DFT results

PBEsol run on Hf4WN4 [I4/m], +1.2% biaxial strain in the (100) plane finished: average volume per atom = 12.2 Å³/atom